compound & case & theory & remark & result \\
\hline
B1 MgO with 2 substitutional Zn on the Mg sublattice per 16-formula-unit supercell & one quasi-random cell, stress-free, space group Fmmm & DD-PBE0 on r2SCAN+rVV10 geometries & not checked against measurements & calculated band gap 7.14 eV \\
Pca2₁ HfO$_{2}$ with an uncompensated oxygen-vacancy concentration of 3.12% of the O sublattice & (001)-oriented film under +2% in-plane biaxial strain, Hf$_{32}$O$_{62}$ cell, homogeneous polarization reversal in which the polar layers become spacers and the spacers become polar & HSE06 on r2SCAN+rVV10 geometries & - & calculated band gap (at the transition state) 2.15 eV \\
Hf-substituted perovskite BaZrO$_{3}$ (6 Hf on Zr sites per 8 formula units) & one special quasirandom structure, stress-free, space group P4/mmm & HSE06 on r2SCAN+rVV10 geometries & not checked against measurements & calculated band gap 5.02 eV \\
5-layer stack of InSe in AbbA BccB AbbA BccB CaaC stacking & sites labeled bottom to top, uppercase for anions and lowercase for cations & optB86b-vdW & not checked against measurements & calculated band gap 0.60 eV \\
wurtzite GaN co-doped with Be (4.17% of cation sites) and Si (4.17% of cation sites) & fully relaxed, single Ga$_{44}$Be$_{2}$Si$_{2}$N$_{48}$ SQS & DFT-HSE06 & this method missed its lab check & calculated band gap (counting any defect levels) 3.33 eV \\
cubic zinc-blende Zn$_{0.67}$Mg$_{0.33}$O with Sn substituted on 4.17% of the cation sites and 4.17% of the cation sites left vacant for charge compensation & fully relaxed, single Zn$_{28}$Mg$_{16}$Sn$_{2}$O$_{48}$ SQS & DFT-r2SCAN & the same calculation in HSE06 missed its lab check & calculated band gap (counting any defect levels) 1.39 eV \\
wurtzite GaN co-doped with Be (25% of cation sites) and Ge (25% of cation sites) & fully relaxed, single Ga$_{24}$Be$_{12}$Ge$_{12}$N$_{48}$ SQS & HSE06 on r2SCAN+rVV10 geometries & this method missed its lab check & calculated band gap (counting any defect levels) 3.22 eV \\
antiparallel-stacked AlSe bilayer (GaSe structure) in AbbA/BaaB stacking & sites labeled bottom to top, uppercase for anions and lowercase for cations & r2SCAN+rVV10 & not checked against measurements & calculated band gap 1.90 eV \\